Computed values

a-HfO2 covered by crystalline Hf3TaN4, with 2 O/nm² at the interface was studied in r2SCAN with HSE06 band edges (remark: a learned potential made the glass; doubtful), where its hole barrier equals 4.078 eV.
Within r2SCAN with hybrid band edges, the interface between a-Mg0.8Y0.2O1.1 and 4H-SiC (remark: a learned potential made the glass) is found to have a hole barrier of 2.494 eV.
Within r2SCAN with hybrid band edges, the interface between a-Ti0.7Si0.3O2 and 4H-SiC (remark: a learned potential made the glass) is found to have a hole barrier of 2.476 eV.
Ti3Zr on amorphous Al2O3 was studied in r2SCAN with HSE06 band edges (remark: a learned potential made the glass; doubtful), where its hole barrier equals 4.767 eV.
the interface between a-Y0.8Ti0.2O1.6 and 4H-SiC was studied in r2SCAN with hybrid band edges (remark: a learned potential made the glass), where its hole barrier equals 2.186 eV.
a-ZrO2 covered by crystalline Ta3ZrN4 was studied in r2SCAN with HSE06 band edges (remark: a learned potential made the glass; doubtful), where its hole barrier equals 3.632 eV.
the interface between a-P0.6Sc0.4O2.1 and GaN was studied in r2SCAN with hybrid band edges (remark: a learned potential made the glass), where its hole barrier equals 1.424 eV.
a-HfO2 covered by Bi was studied in r2SCAN with HSE06 band edges (remark: a learned potential made the glass; doubtful), where its hole barrier equals 3.455 eV.